With r2SCAN+rVV10, we obtain for CdPb3S3Se in R3m a calculated band gap of 0.86 eV. Calculations on SrRhGaO6 (strontium rhodium gallium oxide) in P312 with r2SCAN meta-GGA yield a volume of 13.6 Å³/atom. With DD-RSH-CAM, we obtain for ZnHfO3 (zinc hafnium oxide) in R-3 a calculated band gap of 7.00 eV. Calculations on Al3SbO7 in R3m (on the lattice of Al3PO7) with r2SCAN meta-GGA yield a bulk modulus of 200 GPa. With Stillinger-Weber (force field), we obtain for ordered HgS0.25Te0.75 in R3m an elastic constant C44 of 14.26 GPa, a Poisson's ratio (Hill average) of 0.349, a longitudinal speed of sound in a polycrystal of 2.915 km/s, a transverse speed of sound in a polycrystal of 1.402 km/s and an elastic Debye temperature of 149.0 K. With DFT (PBEsol), we obtain for CeIrAl4Ga2 in P4/mmm (at 1.5 GPa) a density of states within about 0.2 eV of the Fermi level of 0.872 states/eV per atom. Calculations on Sc6Co3AsP2 in C2 (pressure: 5 GPa) with r2SCAN meta-GGA yield a volume of 16.1 Å³/atom. Calculations on Sc3GaAl3P7 (scandium gallium aluminum phosphide) in R3m with PET-MAD-S 1.6 (machine-learned potential) yield a shear modulus (Hill average) of 14.59 GPa, a Young's modulus (Hill average) of 41.03 GPa, an elastic constant C11 of 114.2 GPa, an elastic constant C12 of 49.55 GPa, an elastic constant C13 of 45.78 GPa and an elastic constant C33 of 148.9 GPa. Calculations on RhFe7 in Fm-3m with HSE06 hybrid DFT yield a volume of 13.0 Å³/atom. With evGW0@r2SCAN, we obtain for ordered AlCl0.5Br2.5 in Pm (remark: doubtful: differences from other cells or methods may come from unequal k-meshes, smearings or other settings) a calculated smallest direct gap of 7.486 eV. Calculations on ZrAgSn in P-62m (on the lattice of ZrAgAl) with DFT (PBEsol) yield a density of states within about 0.2 eV of the Fermi level of 0.753 states/eV per atom, a shear modulus (Hill average) of 42.10 GPa, a Young's modulus (Hill average) of 117.5 GPa, an elastic constant C11 of 247.2 GPa, an elastic constant C12 of 186.4 GPa and an elastic constant C13 of 161.3 GPa. Calculations on La3Ru2Sn3 in C2/m with PBEsol+DMFT yield a largest lasting moment of a d shell in the paramagnet of 0.060 μB, a largest instantaneous moment of a d shell of 1.476 μB and a mass enhancement of the quasiparticles of 1.069. With DFT (PBEsol), we obtain for Ag6AsPS8 in Pm a volume of 21.2 Å³/atom. Calculations on columbium carbide in P-6m2 (+0.8% [0001] uniaxial strain) with SevenNet-0 (machine-learned potential) yield an energy relative to the unstrained cell of 1.097 meV/atom and a uniaxial stress, positive in tension of 3.699 GPa. With GAM, we obtain for Ti3Si5Ge in C2 (-2.25% uniaxial strain along [100]) a density of states within about 0.2 eV of the Fermi level of 0.401 states/eV per atom. Calculations on the Au-Cu-In compound AuCu4In in Cmmm with PET-OMat-S (machine-learned potential) yield a shear modulus (Hill average) of 25.01 GPa, a Young's modulus (Hill average) of 70.25 GPa, a Poisson's ratio (Hill average) of 0.404, a longitudinal speed of sound in a polycrystal of 3.783 km/s, a transverse speed of sound in a polycrystal of 1.516 km/s and an elastic Debye temperature of 210.2 K.